Q: What does RPBE//rev-vdW-DF2 give for the reaction Ni(tmeda)Cl2(g) + 4/21 O3(g) → Ni(s) + 6/7 tmeda(g) + 2/7 HCN(g) + 4/7 CO(g) + 2 HCl(g) (tmeda: tetramethylethylenediamine) (remark: this method missed its lab check, putting depositions too far uphill)?
A: The ΔEel for the reaction is 0.13 eV, the reaction free energy at 200 °C with each gas at 1 bar is -2.14 eV, the reaction free energy at 300 °C with each gas at 1 bar is -2.54 eV and the reaction free energy at 400 °C with each gas at 1 bar is -2.94 eV.

Task: estimate the r2SCAN+rVV10//rev-vdW-DF2 result for the reaction Pt(CH3)3Cp(g) → Pt(s) + 4 C2H2(g) + 3 H2(g) (remark: this method missed its lab check, putting depositions too far uphill).
Answer: ΔEel for the reaction 9.37 eV, reaction free energy at 200 °C with each gas at 1 bar 4.48 eV, reaction free energy at 300 °C with each gas at 1 bar 3.65 eV and reaction free energy at 400 °C with each gas at 1 bar 2.80 eV

Q: What does RPBE//rev-vdW-DF2 give for the reaction 5 Ti(CH3)Cl3(g) + 27 SiHCl3(g) → Ti5Si3(s) + 24 SiCl4(g) + 11 H2(g) + 5 CH4(g) (remark: this method missed its lab check, putting depositions too far uphill)?
A: The ΔEel for the reaction is -0.13 eV, the reaction free energy at 200 °C with each gas at 1 bar is -1.31 eV, the reaction free energy at 300 °C with each gas at 1 bar is -1.55 eV and the reaction free energy at 400 °C with each gas at 1 bar is -1.78 eV.

Q: What does optB88-vdW//rev-vdW-DF2 give for the reaction 1/3 [CuCl]3(g) + 1/4 Si2H6(g) → Cu(s) + 1/2 SiCl2(g) + 3/4 H2(g) (remark: this method missed its lab check, putting depositions too far uphill)?
A: The ΔEel for the reaction is -0.33 eV, the reaction free energy at 200 °C with each gas at 1 bar is -0.72 eV, the reaction free energy at 300 °C with each gas at 1 bar is -0.79 eV and the reaction free energy at 400 °C with each gas at 1 bar is -0.87 eV.

Q: What does rev-vdW-DF2 give for the reaction WBr5(g) + 5/2 CH3CH2OH(g) → W(s) + 5/2 CH3CHO(g) + 5 HBr(g) (remark: this method missed its lab check, putting depositions too far uphill)?
A: The ΔEel for the reaction is 3.12 eV, the reaction free energy at 200 °C with each gas at 1 bar is -0.27 eV, the reaction free energy at 300 °C with each gas at 1 bar is -0.83 eV and the reaction free energy at 400 °C with each gas at 1 bar is -1.38 eV.

Task: estimate the optB88-vdW//rev-vdW-DF2 result for the overall reaction Ni(PF3)4 (g) + 2SiH2I2 (g) → NiSi (s) + SiI4 (g) + 4PF3 (g) + 2H2 (g) (remark: this method missed its lab check, putting depositions too far uphill).
Answer: ΔEel for the reaction 0.85 eV, reaction free energy at 200 °C with each gas at 1 bar -2.06 eV, reaction free energy at 300 °C with each gas at 1 bar -2.60 eV and reaction free energy at 400 °C with each gas at 1 bar -3.14 eV

Q: What does RPBE//rev-vdW-DF2 give for the reaction 2 Ti(N(CH3)2)2Cl2(g) + 2 SiH4(g) → TiSi2(s) + TiCl4(g) + 4 CH3NCH2(g) + 6 H2(g) (remark: this method missed its lab check, putting depositions too far uphill)?
A: The ΔEel for the reaction is 4.96 eV, the reaction free energy at 200 °C with each gas at 1 bar is -0.04 eV, the reaction free energy at 300 °C with each gas at 1 bar is -0.90 eV and the reaction free energy at 400 °C with each gas at 1 bar is -1.78 eV.

Q: What does rev-vdW-DF2 give for the reaction Cu(hfac)(vtms)(g) + 2 Al(C2H5)3(g) → CuAl2(s) + vtms(g) + 3/5 CHCCHCCF2(g) + 6 C2H4(g) + 2 CO(g) + 1/2 H2(g) + 24/5 HF(g) (hfac: hexafluoroacetylacetonate, vtms: vinyltrimethylsilane, SiC5H12) (remark: this method missed its lab check, putting depositions too far uphill)?
A: The ΔEel for the reaction is 7.26 eV, the reaction free energy at 200 °C with each gas at 1 bar is -1.98 eV, the reaction free energy at 300 °C with each gas at 1 bar is -3.73 eV and the reaction free energy at 400 °C with each gas at 1 bar is -5.46 eV.